Simulation summary

We ran PBEsol on Cd2Ge2BiAs3 in C2 and found that its formation energy from the elements is 0.0 eV atom⁻¹.